First-principles data

| crystal | symmetry | case | functional | remark | result |
|---|---|---|---|---|---|
| La3Rh2CdGa2 | Amm2 | - | DFT-PBEsol | - | crystallographic density D<sub>x</sub> 7.835 g/cm^3; average distance from each atom to its closest neighbor 2.794 Å; lattice parameter a 4.056 Å; lattice constant b 13.06 Å; c-axis length 6.997 Å; mean bond length between the Cd site and its 10 nearest neighbours 3.234 Å |
| Ga<sub>2</sub>F<sub>3</sub> | C2/m | - | r2SCAN-L | doubtful | hole effective mass (harmonic mean over directions) 1.788 mₑ |
| Ti<sub>3</sub>Au<sub>5</sub> | P4/mmm | - | DFT-r2SCAN | - | ΔH<sub>f</sub> -0.46 eV per atom |
| VMo<sub>6</sub>Cr | Cmmm | - | DFT-r2SCAN | - | lattice parameter a 6.206 Å; lattice constant b 8.739 Å; c-axis length 4.378 Å; crystallographic density D<sub>x</sub> 9.491 g/cm^3; average distance from each atom to its closest neighbor 2.678 Å |
| BaAgCrTe3 | P21/m | spins alternating (010) planes | DFT-HSE06 | - | magnetic moment per atom 0.00 μ_B/atom |
| Sc2O3 | R-3c | - | SevenNet-0 (machine-learned potential) | - | energy difference ΔE with respect to the Pbca phase -19.84 meV per atom |
| Pb<sub>2</sub>TeSe<sub>6</sub> | P-31m | - | r2SCAN+D3(BJ) | - | computed band gap 0.00 eV |
| Nb<sub>2</sub>MoO<sub>8</sub> | Cmm2 | - | v2-sregTM | - | computed band gap 1.41 eV |
| CsMnI<sub>3</sub> | Pm-3m | - | PBEsol+U | - | magnetic moment per atom 0.00 μ_B/atom |
| Cu<sub>3</sub>NbS<sub>4</sub> | I-42m | - | DFT-PBEsol | - | ΔH<sub>f</sub> -0.54 eV per atom |
| PInO<sub>3</sub> | Pnma | - | DFT-r2SCAN | - | computed band gap 2.34 eV |
| Cd<sub>5</sub>ZnS<sub>5</sub>Te | P3m1 | - | DFT-PBEsol | - | shear modulus (VRH average) 16.22 GPa; VRH Young's modulus 44.50 GPa; C<sub>11</sub> 78.08 GPa; C<sub>12</sub> 47.87 GPa; C<sub>13</sub> 42.58 GPa; C<sub>33</sub> 99.38 GPa |
| BaIrGa<sub>2</sub> | Cmcm | - | SevenNet-0 (machine-learned potential) | doubtful: it relaxed to a cell whose proportions differ from the given one's by over 8% | B<sub>0</sub> 62 GPa |
| Ca<sub>2</sub>LaYGa<sub>4</sub>Si<sub>4</sub> | C2/m | - | r2SCAN+SOC | doubtful: it includes the strain energy of another functional's geometry | ΔH<sub>f</sub> -0.62 eV per atom |
| Y2Co4In3 | P-3m1 | - | DFT-PBEsol | - | crystallographic density D<sub>x</sub> 8.241 g/cm^3; average distance from each atom to its closest neighbor 2.578 Å; lattice parameter a 4.558 Å; c-axis length 8.491 Å; mean first-shell distance at the Co site 2.803 Å |
| BaAgZn6 | P4/mmm | - | DFT-r2SCAN | - | volume 20.5 A^3/atom |
| TaW<sub>4</sub>Co<sub>4</sub> | I4/mmm | keeping the TaW<sub>4</sub>Mo<sub>4</sub> lattice | DFT-r2SCAN | - | average distance from each atom to its closest neighbor 2.732 Å; mean bond length between the Co site and its 8 nearest neighbours 2.745 Å |
| pyrochlore Y<sub>2</sub>Ru<sub>2</sub>O<sub>7</sub> | - | under biaxial strain of -1% in the (001) plane | MACE-MPA-0 (machine-learned potential) | - | strain energy per atom 2.277 meV per atom; half-trace of the in-plane stress tensor (compression negative) -2.988 GPa |
| ScMnSi | Pnma | - | PET-OMat-S (machine-learned potential) | - | B<sub>0</sub> 111 GPa |
| Na<sub>2</sub>SiSe<sub>3</sub> | P2<sub>1</sub>/c | keeping the Ag<sub>2</sub>SiSe<sub>3</sub> lattice | HSEsol | - | computed direct band gap 3.307 eV |
| V<sub>9</sub>Nb<sub>4</sub> | R-3m | - | PET-OMat-S (machine-learned potential) | - | shear modulus (VRH average) 40.24 GPa; VRH Young's modulus 111.7 GPa; C<sub>11</sub> 212.6 GPa; C<sub>12</sub> 140.2 GPa; C<sub>13</sub> 139.2 GPa; C<sub>33</sub> 226.4 GPa |
| MgTaO3 | Cmcm | - | AM05 | doubtful: it includes the strain energy of another functional's geometry | ΔH<sub>f</sub> -2.52 eV per atom |
| Ag<sub>7</sub>Cu | R-3m | under biaxial strain of -3% in the (0001) plane | DFT-PBEsol | - | DOS within ~0.2 eV of E<sub>F</sub> 0.259 states/eV per atom; half-trace of the in-plane stress tensor (compression negative) -7.645 GPa |
| Ag<sub>3</sub>In<sub>2</sub> | Fddd | - | DFT-r2SCAN | - | volume 20.1 A^3/atom |